- trigonal MgTlSbBr6 in P312: PET-OMAD-S (machine-learned potential) bulk modulus B 17 GPa